First-principles data

interstitial Mo in amorphous BN with sp²-hybridized bonding (q = +2, E_F = E_g/2 above the VBM, average of the lowest-energy sites of all cells) was studied in HSE06 on r²SCAN geometries (remark: not checked against measurements; the glass is a bond-switching model; the glass settled further in some cells), where its solution energy relative to a free molybdenum atom equals -2.77 eV.